First-principles data

1. reaction HCOOH* → HCO* + OH* on Ru(10-15) precovered with 2.4 Me-amd per nm², 1.69 nm² cell, Me-amd: N,N'-dimethylacetamidinate: r²SCAN+rVV10//rev-vdW-DF2 (remark: the same calculation in rev-vdW-DF2 missed its lab check on clean surfaces' barriers; an adsorbed state may be short-lived) reverse activation barrier from the separately adsorbed products 1.54 eV
2. reaction SiHCl3* → SiHCl2* + Cl* on Si-terminated tetragonal MoSi2(112) precovered with 3.6 (Cp) per nm², A = 1.65 nm²: optB88-vdW//rev-vdW-DF2 (remark: the same calculation in rev-vdW-DF2 missed its lab check on clean surfaces' barriers; the layer rearranges into a higher form than its reference, and a lower one may exist; the barrier may be too high, as the path starts above the reactants' lowest state; the search may have missed a lower arrangement of the layer; DFT didn't follow the whole path) reverse activation barrier from the separately adsorbed products 1.77 eV
3. reaction N2H4* → 2 NH2* on Rh(211) precovered with 1.7 hfac per nm², 1.78 nm² cell, hfac: hexafluoroacetylacetonate: optB88-vdW//rev-vdW-DF2 (remark: the same calculation in rev-vdW-DF2 missed its lab check on clean surfaces' barriers; the layer has a lower arrangement that the search missed; the search may have missed a lower arrangement of the layer) reverse activation barrier from the separately adsorbed products 2.18 eV
4. surface reaction Si2H6* → SiH3SiH2* + H* on silicon-terminated CoSi2(111) precovered with 5.4 SiCl/nm², A = 1.12 nm²: r²SCAN+rVV10//rev-vdW-DF2 (remark: the same calculation in rev-vdW-DF2 missed its lab check on clean surfaces' barriers; an adsorbed state may be short-lived) reverse activation barrier from the separately adsorbed products 1.60 eV